{"formula": "RuB (ruthenium monoboride)", "sg": "Immm, No. 71", "case": "Fe incorporated on the Ru sublattice, 6.25% Fe substitution", "xc": "PBEsol", "electronic density of states near the Fermi level (within about 0.4 eV) [states/eV per atom]": 0.340}
{"formula": "Ca₂Pt₃PdSi₄", "sg": "C222, No. 21", "case": "neutral Si self-interstitial, supercell size: 30 atoms", "xc": "HSE06", "electronic density of states near the Fermi level (within about 0.4 eV) [states/eV per atom]": 0.295}
{"formula": "Hf₇TaC₆N₂", "sg": "Cm, No. 8", "case": "neutral Hf vacancy (site 7 of 7), supercell size: 48 atoms", "xc": "HISS", "electronic density of states near the Fermi level (within about 0.4 eV) [states/eV per atom]": 0.114}
{"formula": "Ca₃Zn₂Ga", "sg": "P3̄m1, No. 164", "xc": "AM05", "electronic density of states near the Fermi level (within about 0.4 eV) [states/eV per atom]": 0.553}
{"formula": "YMn₆Ga₂Sn₄", "sg": "P6/mmm, No. 191", "xc": "PBEsol", "electronic density of states near the Fermi level (within about 0.4 eV) [states/eV per atom]": 0.787, "near-E_F spin polarization [%]": -6.71, "largest on-site spin moment [μ_B]": 2.257}
{"formula": "Sc₃CuAl₂", "sg": "P4/mmm, No. 123", "xc": "LDA", "electronic density of states near the Fermi level (within about 0.4 eV) [states/eV per atom]": 0.729}
{"formula": "MnFe3PdNi", "sg": "Pm", "case": "Co substituting for Pd, 1 in 6", "xc": "LDA", "electronic density of states near the Fermi level (within about 0.4 eV) [states/eV per atom]": 1.269, "near-E_F spin polarization [%]": -27.88}
{"formula": "Ca3PtZn8", "sg": "R-3m", "case": "Cu substituting for Zn (6-fold site), 1 in 32", "xc": "PBEsol", "electronic density of states near the Fermi level (within about 0.4 eV) [states/eV per atom]": 0.431}
{"formula": "Hf₆Fe₅Ni", "sg": "C2/m, No. 12", "xc": "HSE06", "electronic density of states near the Fermi level (within about 0.4 eV) [states/eV per atom]": 0.391}
{"formula": "LiSrZnF₆", "sg": "P312, No. 149", "case": "neutral F vacancy, supercell size: 27 atoms", "xc": "PBEsol", "electronic density of states near the Fermi level (within about 0.4 eV) [states/eV per atom]": 0.564}
{"formula": "Sc₂Ir₃Rh₃B₄", "sg": "P2/m, No. 10", "case": "Fe incorporated on the Ir sublattice (site 1 of 2), on 1 of 6 sublattice sites", "xc": "HSE06", "electronic density of states near the Fermi level (within about 0.4 eV) [states/eV per atom]": 0.184}
{"formula": "MoFeIr6", "sg": "P4/mmm", "xc": "MS1", "remark": "not the ground state", "electronic density of states near the Fermi level (within about 0.4 eV) [states/eV per atom]": 0.734, "near-E_F spin polarization [%]": 15.15, "largest on-site spin moment [μ_B]": 3.221}
{"formula": "Fe13Ge3", "sg": "Pm-3m", "xc": "PBEsol", "electronic density of states near the Fermi level (within about 0.4 eV) [states/eV per atom]": 0.974, "near-E_F spin polarization [%]": -1.06, "largest on-site spin moment [μ_B]": 2.477}
{"formula": "ordered Nb₃Se₁.₅S₀.₅", "sg": "Amm2, No. 38", "xc": "rev-vdW-DF2", "electronic density of states near the Fermi level (within about 0.4 eV) [states/eV per atom]": 0.541, "mixing enthalpy with respect to I4/mmm Nb₃Se₂ and I4/mmm Nb₃S₂ [meV per atom]": 2.848}
{"formula": "NaBa₃Ru₂O₉", "sg": "P3̄m1, No. 164", "case": "Cs incorporated on the Ba sublattice (site 1 of 2), on 1 of 6 sublattice sites", "xc": "HLE17", "electronic density of states near the Fermi level (within about 0.4 eV) [states/eV per atom]": 0.692}
{"formula": "Sr₄Pt₂Au", "sg": "R3̄m, No. 166", "case": "Ga incorporated on the Pt sublattice, 12.5% Ga substitution", "xc": "PBEsol", "electronic density of states near the Fermi level (within about 0.4 eV) [states/eV per atom]": 0.566}
{"formula": "Hf₅SnSb₂", "sg": "C2/c, No. 15", "case": "In incorporated on the Sn sublattice, on 1 of 4 sublattice sites", "xc": "MS-PBEl", "electronic density of states near the Fermi level (within about 0.4 eV) [states/eV per atom]": 0.683}
{"formula": "CoPd₅As", "sg": "P4/mmm, No. 123", "xc": "EV93", "electronic density of states near the Fermi level (within about 0.4 eV) [states/eV per atom]": 0.661, "largest on-site spin moment [μ_B]": 2.272}
{"formula": "CoPtNi₂Al₄", "sg": "P4mm, No. 99", "case": "Mn incorporated on the Co sublattice, on 1 of 4 sublattice sites", "xc": "r²SCAN", "remark": "doubtful", "electronic density of states near the Fermi level (within about 0.4 eV) [states/eV per atom]": 0.407, "near-E_F spin polarization [%]": 9.20, "net magnetic moment of the simulation cell (spin only) [μ_B]": 0.750, "largest on-site spin moment [μ_B]": 1.102}
{"formula": "NaCl-type gallium telluride", "case": "Br incorporated on the Te sublattice, on 1 of 27 sublattice sites", "xc": "N12", "remark": "doubtful", "electronic density of states near the Fermi level (within about 0.4 eV) [states/eV per atom]": 0.462}
{"formula": "Zr₁₆Zn₁₅Cu", "sg": "Fm3̄m, No. 225", "xc": "r²SCAN", "electronic density of states near the Fermi level (within about 0.4 eV) [states/eV per atom]": 0.539}
{"formula": "La₃Y₂ScTe₆", "sg": "C2/m, No. 12", "case": "neutral Y vacancy, supercell size: 36 atoms", "xc": "r²SCAN", "electronic density of states near the Fermi level (within about 0.4 eV) [states/eV per atom]": 0.627}
{"formula": "ZrGa2-type TiAl₂", "case": "Ag incorporated on the Al sublattice (site 1 of 3), on 1 of 24 sublattice sites", "xc": "PBEsol", "electronic density of states near the Fermi level (within about 0.4 eV) [states/eV per atom]": 0.506}
{"formula": "YbPt₅", "sg": "P6/mmm, No. 191", "xc": "r²SCAN", "remark": "doubtful: two programs disagree under PBEsol", "electronic density of states near the Fermi level (within about 0.4 eV) [states/eV per atom]": 0.602}
{"formula": "Hf₂ZrPd₉", "sg": "P4/mmm, No. 123", "case": "neutral Zr-on-Pd antisite defect (site 3 of 4), supercell size: 24 atoms", "xc": "PBEsol", "remark": "doubtful: the average over energy may be far from the value at the Fermi level itself, and can even change the other way", "electronic density of states near the Fermi level (within about 0.4 eV) [states/eV per atom]": 0.376}
{"formula": "Ca₃Mg₃In₂", "sg": "P6̄2m, No. 189", "xc": "sX-LDA", "electronic density of states near the Fermi level (within about 0.4 eV) [states/eV per atom]": 0.566}
{"formula": "BaAu₃Si", "sg": "I4mm, No. 107", "case": "Zn incorporated on the Au sublattice (9-fold site), on 1 of 15 sublattice sites", "xc": "r2SCAN+SOC", "electronic density of states near the Fermi level (within about 0.4 eV) [states/eV per atom]": 0.387}
{"formula": "CoPt₃", "sg": "Pm3̄m, No. 221", "xc": "LDA", "electronic density of states near the Fermi level (within about 0.4 eV) [states/eV per atom]": 1.390, "near-E_F spin polarization [%]": -41.61, "largest on-site spin moment [μ_B]": 1.743, "lab value": "ordered moment 1.64 μB (Cu3Au type, for Co, atomically ordered)"}
{"formula": "Ti₃Ru₈Al₅", "sg": "I4mm, No. 107", "xc": "HSE06", "electronic density of states near the Fermi level (within about 0.4 eV) [states/eV per atom]": 0.486}
{"formula": "SrCa₂Cu₂", "sg": "P4/mbm, No. 127", "case": "Y incorporated on the Sr sublattice, on 1 of 6 sublattice sites", "xc": "HSE06", "electronic density of states near the Fermi level (within about 0.4 eV) [states/eV per atom]": 0.582}
{"formula": "Au₄Zn₃In", "sg": "P4/mmm, No. 123", "case": "neutral Zn vacancy (site 2 of 3), supercell size: 32 atoms", "xc": "HSE06", "electronic density of states near the Fermi level (within about 0.4 eV) [states/eV per atom]": 0.231}
{"formula": "vanadium dioxide(R)", "case": "Br incorporated on the O sublattice, on 1 of 16 sublattice sites", "xc": "LAK", "electronic density of states near the Fermi level (within about 0.4 eV) [states/eV per atom]": 0.160, "near-E_F spin polarization [%]": 99.43, "net magnetic moment of the simulation cell (spin only) [μ_B]": 9, "largest on-site spin moment [μ_B]": 1.329}